When the (130) surface of Hf3AlN in Cmcm is calculated with r2SCAN (remark: on (130), O next to Hf, H to Al and Hf), the dissociative chemisorption energy of H₂O with fragments on neighbouring sites at the r²SCAN level is -3.09 eV.
When the (001) surface of Ni4Pb3Sn in Pmmn is calculated with r2SCAN (remark: on (001), nearest to Ni and Pb), the dissociative chemisorption energy of H₂O with fragments on neighbouring sites at the r²SCAN level is -0.09 eV.
We ran r2SCAN on GaWTi₂(110) in Fm-3m (remark: on (110), O next to Ti, H to Ti and W) and found that its dissociative chemisorption energy of H₂O with fragments on neighbouring sites at the r²SCAN level is -3.09 eV.
We ran r2SCAN on the (0001) surface of Nb2C in P-3m1 (remark: on (0001), next to Nb) and found that its dissociative chemisorption energy of H₂O with fragments on neighbouring sites at the r²SCAN level is -2.90 eV.